Task: estimate the GLLB-SC result for orthorhombic TlPbI<sub>2</sub>Br (#47) (at 0.5 gigapascals).
Answer: calculated minimum direct energy gap 2.526 eV

Task: estimate the hybrid DFT (HSE06) result for Ba2BiSbO6 (R-3) (+0.5% biaxial strain in the (0001) plane).
Answer: calculated minimum direct energy gap 3.980 eV, median optical transition energy E<sub>med</sub> 8.995 eV, strain energy per atom 0.457 meV per atom and mean in-plane stress σ<sub>∥</sub> (positive = tensile) 1.159 GPa